Calculated properties

At the r²SCAN level, pyrite-type magnesium dioxide ((001) plane strained biaxially by -3%) shows a volume of 9.0 Å³ per atom.